Simulation summary

[DFT (r2SCAN)] CdGeN2 (space group Pca21): energy release (−ΔE) on reactive uptake of O2 = 5.28 eV per molecule, relative mass taken up as O2 in the first step = 15.0 %
[r2SCAN+rVV10] RbSbTe2 (space group R-3m): energy release (−ΔE) on reactive uptake of O2 = 4.58 eV per molecule, relative mass taken up as O2 in the first step = 2.5 %
[DFT (r2SCAN)] orthorhombic AuNa2As (space group Cmcm, no. 63): energy release (−ΔE) on reactive uptake of O2 = 5.89 eV per molecule, relative mass taken up as O2 in the first step = 7.5 %
[r2SCAN+rVV10] orthorhombic Hg3Cs2Te4 (space group Ibam, no. 72): energy release (−ΔE) on reactive uptake of O2 = 3.61 eV per molecule, relative mass taken up as O2 in the first step = 1.7 %
[r2SCAN+rVV10] cubic Be13Na (space group Fm-3c, no. 226), species: O2: energy release (−ΔE) on reactive uptake of O2 = 12.09 eV per molecule, relative mass taken up as O2 in the first step = 148.4 %
[r2SCAN+rVV10] orthorhombic TiCs2S3 (space group Cmcm, no. 63): energy release (−ΔE) on reactive uptake of O2 = 5.29 eV per molecule, relative mass taken up as O2 in the first step = 7.8 %
[DFT (r2SCAN)] monoclinic CdAs2P2 (space group P21/c, no. 14) (remark: the crystal is unstable): energy release (−ΔE) on reactive uptake of O2 = 6.59 eV per molecule
[r2SCAN+rVV10] tetragonal Cs5Te3 (space group I4/m, no. 87): energy release (−ΔE) on reactive uptake of O2 = 4.11 eV per molecule, relative mass taken up as O2 in the first step = 9.2 %
[r2SCAN+rVV10] tetragonal InZn2AgS4 (space group I-4, no. 82): energy release (−ΔE) on reactive uptake of O2 = 4.00 eV per molecule, relative mass taken up as O2 in the first step = 19.9 %
[r2SCAN+rVV10] orthorhombic PbCN2 (space group Pnma, no. 62) (remark: the crystal is unstable): energy release (−ΔE) on reactive uptake of O2 = 5.28 eV per molecule
[DFT (r2SCAN)] NaTcO(AsO4) (space group C2/c), species: O2: energy release (−ΔE) on reactive uptake of O2 = 2.07 eV per molecule, relative mass taken up as O2 in the first step = 8.7 %
[r2SCAN+rVV10] monoclinic Au2HgSe2 (space group C2/c, no. 15) (remark: the crystal is unstable): energy release (−ΔE) on reactive uptake of O2 = 2.51 eV per molecule
[DFT (r2SCAN)] tetragonal ordered Hg0.25Zn0.75S (space group I-42m, no. 121): energy release (−ΔE) on reactive uptake of O2 = 3.72 eV per molecule, relative mass taken up as O2 in the first step = 36.6 %
[r2SCAN+rVV10] cinnabar HgTe (space group P3121): energy release (−ΔE) on reactive uptake of O2 = 3.06 eV per molecule, relative mass taken up as O2 in the first step = 9.7 %
[DFT (r2SCAN)] rhombohedral Zr4CeN5 (space group R-3m, no. 166), species: O2: energy release (−ΔE) on reactive uptake of O2 = 9.60 eV per molecule, relative mass taken up as O2 in the first step = 2.6 %
[r2SCAN+rVV10] monoclinic ordered SnSe0.5S1.5 (space group Pm, no. 6) (remark: the crystal is unstable): energy release (−ΔE) on reactive uptake of O2 = 4.61 eV per molecule